[HSE06+D3(BJ)] Th2S2SeH2 [No. 166], atomically thin sheet, 2L: theoretical lowest direct bandgap = 3.745 eV, hole eff. mass (directional harmonic avg.) = 0.987 m0
[HSE06+D3] GaInS2Se [No. 36], atomically thin sheet, 2L: theoretical lowest direct bandgap = 2.812 eV
[HISS] NaO2Br (010) surface [No. 14], d_slab = 17.0 Å: theoretical lowest direct bandgap = 4.491 eV
[DFT (r2SCAN)] Ga2SiS [I-42d], (110) surface, 7.8 Å film: theoretical lowest direct bandgap = 1.440 eV